Simulation summary

compound  symmetry  theory  result
LiTaSiO5  P21/c  r2SCAN+rVV10  formation energy per atom -3.01 eV/atom
NaSbBr4  Pnna  r2SCAN+rVV10 with independent particles and HSE06's gap, at 589 nm  Δn at 589 nm (for hν < direct Eg) 0.100; index of refraction at λ = 589 nm (if hν is below the direct bandgap) 2.31